First-principles data

nitrided SiO2 on Si(001), Si atom (bonded to 1 O at 1.64 Å, 1 N at 1.74 Å and 2 Si at 2.34 to 2.36 Å; bonded to the added O; 1.2 Å into the Si from the interface) at a regular Si-Si bond with added O (charge 0; 1.1 Å into the Si from the interface) in a stack; HSE06 ΔSCF (remark: atoms' shifts narrowly missed their lab check; one small model of the interface; the frozen core made Si's shifts 12% too large in test molecules); Si 2p core-level binding-energy shift ΔEB from the average peak position inside the pristine silicon: 1.43 eV